1. tetragonal ordered CdS0.5Se0.5 in P-4m2: LDA volume per atom 25 Å^3/atom
2. rhombohedral Ta3WC4 in R-3m, +2% [0001] uniaxial strain: PBEsol volume per atom 11 Å^3/atom